{"compound": "monoclinic Ni5Cu2Zn2", "space_group": "C2/m", "method": "r2SCAN meta-GGA", "V/N [Å³ per atom]": 11}
{"compound": "orthorhombic Sc6Ni5Ag", "space_group": "Cmmm", "method": "r2SCAN meta-GGA", "V/N [Å³ per atom]": 16}
{"compound": "orthorhombic V3Cr13", "space_group": "Amm2", "method": "r2SCAN meta-GGA", "V/N [Å³ per atom]": 13}
{"compound": "trigonal KScGeBr6", "space_group": "P-31c", "method": "r2SCAN+rVV10", "V/N [Å³ per atom]": 33}